compound, space group, case, method, electronic density of states near the Fermi level (within about 0.2 eV) [states/eV per atom]
BaMg2Ag2Ga2, R-3m, "(10-11) surface, 7.8 Å film", r2SCAN+SOC, 0.535